Simulation summary

## Ta-W-Cr compound Ta3W4Cr [P4/mmm], W-site vanadium (14-fold site), on 1 of 16 sublattice sites
DFT-r2SCAN results
unit cell dimension a: 3.167 angstrom
cell length c: 12.73 angstrom
doped-site bond distance d_avg, averaged over the 14 nearest neighbours: 2.896 angstrom
per-atom volume change ΔV/V_0: -0.408 %

## Mn2IrCo2PtAl2 [P-4m2], Zn substituting for Ir, 1 in 4
DFT-PBEsol results
unit cell dimension a: 4.148 angstrom
cell length c: 5.864 angstrom
doped-site bond distance d_avg, averaged over the 8 nearest neighbours: 2.508 angstrom
per-atom volume change ΔV/V_0: -0.312 %

## In3GaAl4As8 [Pm], B substituting for Al (site 2 of 4), 25% B
DFT-HSE06 results
unit cell dimension a: 8.108 angstrom
b lattice parameter: 4.035 angstrom
cell length c: 12.16 angstrom
doped-site bond distance d_avg, averaged over the 4 nearest neighbours: 2.220 angstrom
per-atom volume change ΔV/V_0: -5.625 %

## Sn4Sb3Te [Cmmm], Se substituting for Te, 1 in 4
DFT-r2SCAN results
unit cell dimension a: 8.735 angstrom
b lattice parameter: 12.35 angstrom
cell length c: 4.335 angstrom
doped-site bond distance d_avg, averaged over the 6 nearest neighbours: 3.049 angstrom
per-atom volume change ΔV/V_0: -0.989 %

## Ta-W compound TaW8 [I4/mmm]
DFT-r2SCAN results
unit cell dimension a: 9.558 angstrom
cell length c: 3.183 angstrom
ρ_calc: 18.86 g/cm³
⟨d_NN⟩: 2.739 angstrom
mean separation ⟨d⟩ between tungsten and its 8 closest neighbors: 2.756 angstrom

## Fe2Pt5Ni3 [P4/mmm], Cu substituting for Ni (site 1 of 2), 16.7% Cu
DFT-r2SCAN results
unit cell dimension a: 2.720 angstrom
cell length c: 18.21 angstrom
doped-site bond distance d_avg, averaged over the 12 nearest neighbours: 2.666 angstrom
per-atom volume change ΔV/V_0: 0.232 %

## Pt2CuIn4 [R-3m], Pd substituting for Pt, 1 in 8
DFT-r2SCAN results
unit cell dimension a: 4.305 angstrom
cell length c: 27.18 angstrom
doped-site bond distance d_avg, averaged over the 8 nearest neighbours: 2.740 angstrom
per-atom volume change ΔV/V_0: -0.086 %

## Sc4Hf3TaN8 (scandium hafnium tantalum nitride) [R-3m]
DFT-r2SCAN results
unit cell dimension a: 6.338 angstrom
cell length c: 15.58 angstrom